Computed values

monoclinic ZrO₂ (space group P2₁/c), Nb_Zr, charge -1, spin 1, about C1 symmetry, nucleus: Zr with 7 O at 2.05 to 2.29 Å, 3.43 Å from the atom with the most spin | PBEsol on HSE06 geometries (remark: hardly checked against measurements for such a metal; the isotropic part lacks core polarization) | Zr-91 spin-dipolar hyperfine constant A_dip (A∥ = A_iso + 2A_dip): 0.16 MHz
ordered Hf₀.₅Zr₀.₅O₂ (space group Pc), Hᵢ-La_Hf, polar orthorhombic phase, Hf and Zr in alternate (001) planes, charge +1, spin 1/2, about C1 symmetry, nucleus: Zr with 7 O at 2.01 to 2.35 Å, 2.11 Å from the atom with the most spin | PBEsol on HSE06 geometries (remark: a lower, rearranged state exists; the isotropic part lacks core polarization) | Zr-91 spin-dipolar hyperfine constant A_dip (A∥ = A_iso + 2A_dip): 0.64 MHz